Formula & Symmetry & Case & Theory & Remark & E_form [eV] \\
\hline
In2La6C & Fm-3m, No. 225 & point defect In_La×, vs. pure elements, 36 atoms/cell & r2SCAN+SOC & doubtful: it includes the strain energy of another functional's geometry & 0.1 \\
Zn7CdSeTe7 & Pm, No. 6 & point defect Zn_i×, vs. pure elements, 32 atoms/cell & SevenNet-l3i5 (machine-learned potential) & - & 1.1 \\
TiPtS2Se2 & Pm & neutral Pt vacancy, 24-atom cell, from the pure elements & HSE06 & doubtful: it includes the strain energy of another functional's geometry & 2.8 \\
Co8Rh & I4/mmm, No. 139 & point defect V_Co× (next to 11 Co and 1 Rh), 27-atom host supercell, Rh-rich regime & MACE-MPA-0 (machine-learned potential) & - & 1.8 \\
Al8P3As4Sb & Pm, No. 6 & point defect Al_Sb×, vs. pure elements, 64 atoms/cell & LDA & doubtful: it includes the strain energy of another functional's geometry & 2.0 \\
AgSr2GeSi2 & Fmmm, No. 69 & point defect V_Sr× (next to 2 Ag, 2 Ge and 8 Si), vs. pure elements, 24 atoms/cell & HSE06 & doubtful: it includes the strain energy of another functional's geometry & 3.5 \\
SrMgAl3 & I-4m2 & neutral Mg vacancy, 45-atom cell, from the pure elements & r2SCAN & - & 1.1 \\
Ge3Si4 & I-4m2, No. 119 & point defect V_Ge× (site 4 of 4), 28-atom host supercell, Ge-rich regime & r2SCAN & - & 3.6 \\
PtIr3Mo2W2 & Pmm2, No. 25 & point defect V_W×, vs. pure elements, 32 atoms/cell & PBEsol & - & 3.5 \\
Cs3GeF7 & P4/mbm, No. 127 & point defect V_Cs× (6-fold site), vs. pure elements, 44 atoms/cell & HSE06 & doubtful: it includes the strain energy of another functional's geometry & 6.5 \\
RhMoNbTa & F-43m, No. 216 & point defect Mo_Ta×, vs. pure elements, 32 atoms/cell & LAK & doubtful: it includes the strain energy of another functional's geometry & 0.9 \\
Nb2Si3C5 & P3m1, No. 156 & point defect V_C× (site 2 of 5), vs. pure elements, 40 atoms/cell & LDA & doubtful: it includes the strain energy of another functional's geometry & 1.6 \\
Ruddlesden-Popper Mn2Sr3O7 & - & point defect V_Mn×, vs. pure elements, 48 atoms/cell & HSE06 & not the ground state; doubtful: it includes the strain energy of another functional's geometry & 10.8 \\
InZr4MgC2 & P-6m2, No. 187 & point defect V_In×, vs. pure elements, 32 atoms/cell & PBEsol & - & 2.7 \\
Hf5S3Se5Te2 & P3m1, No. 156 & point defect Se_i×, vs. pure elements, 45 atoms/cell & rev-vdW-DF2 & doubtful: it includes the strain energy of another functional's geometry & 1.7 \\
Pd8Si2S & P-1 & neutral Pd-on-Si antisite, 33-atom cell, from the pure elements & PBEsol & doubtful: it relaxed to a cell whose proportions differ from the given one's by over 8% & 3.2 \\
Al5N4As & Cm, No. 8 & point defect V_Al× (next to 3 N), vs. pure elements, 30 atoms/cell & mBEEF & doubtful: it includes the strain energy of another functional's geometry & 4.8 \\
MgCd3STe3 & R3m & neutral Mg vacancy, 32-atom cell, from the pure elements & HSE06 & doubtful: it includes the strain energy of another functional's geometry & 4.5 \\
In5IrZr & P4/mmm, No. 123 & point defect V_In× (11-fold site), vs. pure elements, 28 atoms/cell & PBEsol & - & 0.8 \\
Sc4TeSe3 & Pmmm, No. 47 & point defect V_Se× (site 1 of 2), vs. pure elements, 32 atoms/cell & HSE06 & doubtful: it includes the strain energy of another functional's geometry & 3.8 \\
PtMn3N & P-4m2, No. 115 & point defect O_i×, vs. pure elements, 40 atoms/cell & N12 & doubtful: it includes the strain energy of another functional's geometry & -0.5 \\
Cu4PtMg & F-43m, No. 216 & point defect V_Pt×, vs. pure elements, 24 atoms/cell & r2SCAN+SOC & - & 2.2 \\
TlAgI2 & I4/mcm, No. 140 & point defect Li_i×, vs. pure elements, 32 atoms/cell & optB88-vdW & doubtful: it includes the strain energy of another functional's geometry & -0.4 \\
La8P3NTe4 & R-3m, No. 166 & point defect V_Te× (site 2 of 2), vs. pure elements, 32 atoms/cell & PET-OMAD-S (machine-learned potential) & - & 2.9 \\